* MgZrRhAl (F-43m, #216): DFT-r2SCAN conduction-band effective mass 0.87 mₑ